First-principles data

DFT-r2SCAN gives the N–vacancy complex in palladium (space group Fm$\bar{3}$m, No. 225) (nearest neighbors of N: 5 Pd) (remark: run without spin, though r2SCAN would give the crystal moments) a shortest N-Pd distance of 1.94 Å, a distance of N from the nearest ideal Pd site (an occupied one) of 1.86 Å and a distance of N from the nearest vacated Pd site of 2.1 Å.
PBEsol ΔSCF on r2SCAN+rVV10 geometries gives a Cl atom (in Cl2In; bonded to In) of reacted InCl3 (split into Cl2In (on Co and Si) and Cl (on Co and Si)) on bare CoSi2(111), ending in a Si-Co-Si trilayer (coverage 0.91 per nm²) (remark: not checked against measurements; other products may be lower; a charge-transfer final state, so the main line may lie higher) a core-level Cl 2p3/2 binding-energy shift (relative to Cl bonded to In in gaseous InCl3, after adding the adsorbate-free surface's work function) of -2.40 eV.
r2SCAN+rVV10 gives the reaction Si-C + HF → Si-F + H-C of one molecule with one Si-C bond in amorphous SiC:H with a hydrogen content of 42 at.% (simulation cell Si$_{40}$C$_{44}$H$_{60}$) (at one 1.9 Å bond picked for a low transition state, with the attacked Si bonded to 4 C, and the leaving C to 4 Si at angles of 86°, 121° and 122° to the bond, at the transition state) (remark: the glass is a bond-switching model) an imaginary wavenumber with the rest of the glass held still of 222 cm-1, a distance from the attacked Si to the leaving C of 2.10 Å, a distance from the attacked Si to the molecule's F of 2.11 Å, a distance from the molecule's F to the transferred H of 1.35 Å and a distance from the leaving C to the transferred H of 1.20 Å.
r2SCAN on r2SCAN+rVV10 geometries gives a surface Zn atom (bonded to 3 O, and to O of the adsorbate; 1.7 Å below the adsorbate-free surface's top heavy atom) beside intact adsorbed HCOOH on clean amorphous InGaZnO$_4$ surface (adsorbate coverage of 0.86 per nm²) (remark: one small patch, and a learned potential made the glass; at best metastable, as a reacted form is lower) a Bader charge of Zn (ground state) of 1.30 e and a Bader charge of Zn (with the core hole, counting its charge) of 1.90 e.